Calculated properties

r2SCAN predicts that Mg1 Rh8 (space group I4/mmm) has a N_4d(E_F) of Rh in states/(eV·Rh atom) of 1.43.
r2SCAN predicts that Au1 Ir2 Mg6 (space group P-3m1) has a N_5d(E_F) of Ir in states/(eV·Ir atom) of 0.63 and a N_5d(E_F) of Au in states/(eV·Au atom) of 0.071.
r2SCAN gives Co5 Ga4 V1 (space group P4/mmm) a V_zz(V) of 3.08 ×10²¹ V/m², an EFG asymmetry parameter η at the V site of 0.05, a magnitude of the V quadrupole coupling constant of 3.87 MHz and a highest ν_NQR(V) of 0.828 MHz.
r2SCAN predicts that Co1 Pd1 Sc2 (space group Fm-3m) has a ratio of absorption cross-section to particle volume for a small sphere suspended in water at wavelengths of 400 to 700 nm of 22 μm²/μm³ and a ratio of absorption cross-section to particle volume for a small sphere suspended in water at wavelengths of 700 to 1350 nm of 5.8 μm²/μm³.
r2SCAN+rVV10 gives C12H18N8O6 (space group P-1) a CBM effective mass of 7.70 m_e.
r2SCAN+rVV10 gives Ca1 Te8 Ti4 (space group R-3m) a K_0 of 32 GPa.
r2SCAN shifted to the HSE06 gap gives Ge2 O6 Zr1 (space group P-31m) a refractive index for 589 nm light polarised normal to the c axis of 2.00 and a real part of the refractive index for E ∥ c at 589 nm of 2.01.
r2SCAN gives Cr13 V3 (space group Amm2) a resistivity–mean free path product along the worst axis of 14.8 ×10⁻¹⁶ Ω m² and a spin polarization of the current of -14 %.